First-principles data

* cubic Al [Fm-3m], vacancy-mediated migration of Ca, on Al's site, paired with a vacancy of Al: PBEsol on r2SCAN geometries (remark: the same calculation in r2SCAN missed its lab check on differences between solutes) activation energy of diffusion with equilibrium vacancies 1.08 eV, diffusion activation energy at constant vacancy concentration 0.38 eV